DFT results

InGaZnO4 with an amorphous structure, Ga atom (bonded to 4 O; 2.98 Å from the defect) at interstitial H (charge -1; as H on metal; nearest metals Zn at 1.6 Å, In at 2.0 Å, Zn at 2.5 Å, Zn at 2.5 Å and Ga at 3.0 Å); r2SCAN (remark: not checked against measurements; a learned potential made the glass; usually not the lowest form at this charge; without the cell's charged background, about 0.2 eV higher per unit of positive charge; with the core hole its sign may differ); initial-state Ga 1s core-level binding energy shift relative to the Ga average in the defect-free film -0.29 eV; Ga 1s binding energy shift in the initial-state approximation, relative to the same atom without the defect 0.04 eV
Ga2O3 with an amorphous structure, Ga atom (bonded to 6 O; to 5 O without the defect; 3.21 Å from the defect) at interstitial H (charge -1; as a hydroxyl; nearest metals Ga at 2.2 Å, Ga at 2.7 Å, Ga at 3.0 Å, Ga at 3.2 Å and Ga at 3.3 Å); r2SCAN (remark: not checked against measurements; a learned potential made the glass; metals trap two of the electrons, and in HSE06 such forms are almost never as stable as charge +1; includes a lasting rearrangement of the glass; without the cell's charged background, about 0.2 eV higher per unit of positive charge; with the core hole its sign may differ); initial-state Ga 1s core-level binding energy shift relative to the Ga average in the defect-free film -0.54 eV; Ga 1s binding energy shift in the initial-state approximation, relative to the same atom without the defect -0.76 eV
amorphous 1:3:2 indium-gallium-zinc oxide, Ga atom (bonded to 4 O; 3.83 Å from the defect) at interstitial H (charge -1; as H on metal; nearest metals Ga at 1.6 Å, Ga at 2.5 Å, Zn at 2.8 Å, Zn at 2.9 Å and Zn at 3.4 Å); r2SCAN (remark: not checked against measurements; a learned potential made the glass; usually not the lowest form at this charge; includes a lasting rearrangement of the glass; without the cell's charged background, about 0.2 eV higher per unit of positive charge; with the core hole its sign may differ); initial-state Ga 1s core-level binding energy shift relative to the Ga average in the defect-free film 0.03 eV; Ga 1s binding energy shift in the initial-state approximation, relative to the same atom without the defect -0.03 eV
amorphous 1:2:1 indium-gallium-zinc oxide, Ga atom (bonded to 4 O; 3.73 Å from the defect) at an O vacancy holding two H (charge 0; as two H on metals; the missing O was bonded to 1 In, 2 Ga and 1 Zn; nearest metals Zn at 1.9 Å, Ga at 2.0 Å, In at 2.2 Å, Ga at 3.0 Å and Ga at 3.2 Å); r2SCAN (remark: not checked against measurements; a learned potential made the glass; includes a lasting rearrangement of the glass; with the core hole its sign may differ); initial-state Ga 1s core-level binding energy shift relative to the Ga average in the defect-free film 0.20 eV; Ga 1s binding energy shift in the initial-state approximation, relative to the same atom without the defect 0.00 eV
a-InGaO (In:Ga = 1:1), Ga atom (bonded to 5 O; 3.12 Å from the defect) at interstitial H (charge -1; as a hydroxyl; nearest metals Ga at 2.5 Å, Ga at 2.5 Å, Ga at 2.5 Å, In at 2.5 Å and Ga at 3.1 Å); r2SCAN (remark: not checked against measurements; a learned potential made the glass; metals trap two of the electrons, and in HSE06 such forms are almost never as stable as charge +1; includes a lasting rearrangement of the glass; without the cell's charged background, about 0.2 eV higher per unit of positive charge; with the core hole its sign may differ); initial-state Ga 1s core-level binding energy shift relative to the Ga average in the defect-free film 0.11 eV; Ga 1s binding energy shift in the initial-state approximation, relative to the same atom without the defect -0.04 eV
amorphous 1:1:2 indium-gallium-zinc oxide, Ga atom (bonded to 4 O; 2.53 Å from the defect) at interstitial H (charge -1; as H on metal; nearest metals Zn at 1.7 Å, Zn at 1.7 Å, Ga at 2.5 Å, Zn at 3.0 Å and Ga at 3.2 Å); r2SCAN (remark: not checked against measurements; a learned potential made the glass; usually not the lowest form at this charge; without the cell's charged background, about 0.2 eV higher per unit of positive charge; with the core hole its sign may differ); initial-state Ga 1s core-level binding energy shift relative to the Ga average in the defect-free film 0.20 eV; Ga 1s binding energy shift in the initial-state approximation, relative to the same atom without the defect -0.14 eV
amorphous 1:4:1 indium-gallium-zinc oxide, Ga atom (bonded to 4 O; 3.89 Å from the defect) at an O vacancy holding one H (charge +1; as H on metal; the missing O was bonded to 3 Ga; nearest metals Ga at 1.8 Å, Ga at 2.0 Å, Ga at 2.2 Å, Ga at 3.1 Å and Zn at 3.1 Å); r2SCAN (remark: not checked against measurements; a learned potential made the glass; without the cell's charged background, about 0.2 eV higher per unit of positive charge; with the core hole its sign may differ); initial-state Ga 1s core-level binding energy shift relative to the Ga average in the defect-free film 0.40 eV; Ga 1s binding energy shift in the initial-state approximation, relative to the same atom without the defect 0.39 eV